DFT results

formula  symmetry  case  theory  remark  result
GaAs  F-43m  N on As's site at the perfect screw dislocation, Burgers vector 1/2⟨110⟩, line along ⟨110⟩, core structure: glide set, reconstructed with a double period, one defect per 16.0 Å of line  r²SCAN  not checked against measurements  (0/-2) transition level above the bulk valence band maximum for the defect at the dislocation core 0.51 eV
SiC  P63mc  interstitial B at the Si core of the basal 90° Shockley partial, 4H polytype, Burgers vector 1/3⟨1-100⟩, line along ⟨11-20⟩, glide plane (0001), core structure: glide set, with the single-period reconstruction, one defect per 12.3 Å of line  HSE06 on r²SCAN geometries  not checked against measurements  ε(+1/-1) − E_VBM in the bulk 2.61 eV
InP  F-43m  In vacancy at the P core of the perfect 60° dislocation, Burgers vector 1/2⟨110⟩, line along ⟨110⟩, glide plane (111), core structure: glide set, with a 5/7 ring and a single period, one defect per 16.7 Å of line  r²SCAN  not checked against measurements; a neighbour fills the vacancy at the core or in the bulk  ε(+3/+1) − E_VBM in the bulk 0.07 eV; ε(+1/-3) − E_VBM in the bulk 0.80 eV
Si  Fd-3m  interstitial Si at the perfect 60° dislocation, Burgers vector 1/2⟨110⟩, line along ⟨110⟩, glide plane (111), core structure: glide set, with a 5/7 ring and its core atoms paired along the line, one defect per 15.4 Å of line  r²SCAN  not checked against measurements  ε(+2/+1) − E_VBM in the bulk 0.42 eV; ε(+1/0) − E_VBM in the bulk 0.47 eV